Compound, Symmetry, Functional, Formation energy from the elements [eV atom⁻¹]
Ti4Cr4C3N, I4mm, r2SCAN+rVV10, -0.77
zirconium tantalum niobium sulfide (Zr2TaNb5S12), P1, HSE06 hybrid DFT, -1.28